Calculated properties

r2SCAN gives Sc5Rh2 [C2/c] a Sc 3d PDOS at E<sub>F</sub> (states/eV/Sc atom) of 1.08 and a Rh 4d PDOS at E<sub>F</sub> (states/eV/Rh atom) of 0.18. r²SCAN+rVV10 gives Bi<sub>5</sub>Pd<sub>3</sub>Ca<sub>2</sub> [Cmc2<sub>1</sub>] a Ca 3d PDOS at E<sub>F</sub> (states/eV/Ca atom) of 0.21, a Pd 4d PDOS at E<sub>F</sub> (states/eV/Pd atom) of 0.19, a Bi 6s PDOS at E<sub>F</sub> (states/eV/Bi atom) of 0.045 and a Bi 6p PDOS at E<sub>F</sub> (states/eV/Bi atom) of 0.40. r2SCAN gives Sc2ZrIr [Pnma] a Sc 3d PDOS at E<sub>F</sub> (states/eV/Sc atom) of 0.93, a Zr 4d PDOS at E<sub>F</sub> (states/eV/Zr atom) of 1.35 and an Ir 5d PDOS at E<sub>F</sub> (states/eV/Ir atom) of 0.27. r2SCAN gives GaMoB [Cmcm] a Mo 4d PDOS at E<sub>F</sub> (states/eV/Mo atom) of 0.54, a Ga 4s PDOS at E<sub>F</sub> (states/eV/Ga atom) of 0.019, a Ga 4p PDOS at E<sub>F</sub> (states/eV/Ga atom) of 0.073 and a B 2p PDOS at E<sub>F</sub> (states/eV/B atom) of 0.046. r2SCAN predicts that Co3RuGa4 [Pmmm] has a Co 3d PDOS at E<sub>F</sub> (states/eV/Co atom) of 0.39, a Ru 4d PDOS at E<sub>F</sub> (states/eV/Ru atom) of 0.34, a Ga 4s PDOS at E<sub>F</sub> (states/eV/Ga atom) of 0.007 and a Ga 4p PDOS at E<sub>F</sub> (states/eV/Ga atom) of 0.087. r2SCAN gives CuPdScSi<sub>2</sub> [I-4m2] a Sc 3d PDOS at E<sub>F</sub> (states/eV/Sc atom) of 0.57, a Pd 4d PDOS at E<sub>F</sub> (states/eV/Pd atom) of 0.18, a Cu 3d PDOS at E<sub>F</sub> (states/eV/Cu atom) of 0.12 and a Si 3p PDOS at E<sub>F</sub> (states/eV/Si atom) of 0.24. r2SCAN predicts that La7Pt2Te2 [Imm2] has a La 5d PDOS at E<sub>F</sub> (states/eV/La atom) of 0.97, a La 4f PDOS at E<sub>F</sub> (states/eV/La atom) of 0.11, a Pt 5d PDOS at E<sub>F</sub> (states/eV/Pt atom) of 0.14, a Te 5s PDOS at E<sub>F</sub> (states/eV/Te atom) of 0.022 and a Te 5p PDOS at E<sub>F</sub> (states/eV/Te atom) of 0.10. r2SCAN gives AlZnZr [P-6m2] a Zr 4d PDOS at E<sub>F</sub> (states/eV/Zr atom) of 0.79, a Zn 3d PDOS at E<sub>F</sub> (states/eV/Zn atom) of 0.017 and an Al 3p PDOS at E<sub>F</sub> (states/eV/Al atom) of 0.13.